First-principles data

Cu2Sn3ZnO6 in #99, at the lattice parameters of Cd2Sn3ZnO6 / HSE06 / calculated E_g: 0.0 eV
rhombohedral S, at a pressure of 1.5 GPa / DD-r²SCANH / calculated E_g: 3.5 eV [measured: S (Fddd) at ambient pressure: band gap = 2.5 eV]
K2AgAuSe2 in #12 / HSE06 / calculated E_g: 2.7 eV
V3B4 in Immm, at 6 GPa / rSCAN / calculated E_g: 0.0 eV
Hf3SSeTe4 in #156, at a pressure of 6 GPa / r2SCAN / calculated E_g: 0.0 eV
Fe14CoIn in #65 / PBEsol / calculated E_g: 0.0 eV
La3Zn4Si2 in #189, at the lattice parameters of Sc3Zn4Si2 / HSEsol+SOC / calculated E_g: 0.0 eV
Co6HfZr2Si6 in C2/m, +1.8% shear strain between [010] and [001] / r2SCAN / calculated E_g: 0.0 eV
TaVSi2As2 in #99, biaxial ε_∥ = +3.6%, (110) plane / N12-SX / calculated E_g: 0.0 eV
MgPt5P in #123 / PBEsol / calculated E_g: 0.0 eV
C9H7N3OS in P-1 / LC-ωPBE / calculated E_g: 8.9 eV
AsTe in Fm-3m, +2.4% shear strain between [001] and [110] / HSE06 / calculated E_g: 0.0 eV
Pd2CrTe4 in #12, ↑↓↑↓ spin order / HSE06 / calculated E_g: 0.0 eV
MoCo3Si4 in R3 / WC / calculated E_g: 0.0 eV
RhCu3Al6 in #156 / HSEsol / calculated E_g: 0.0 eV
SrHF in #129 / HSE06 / calculated E_g: 4.0 eV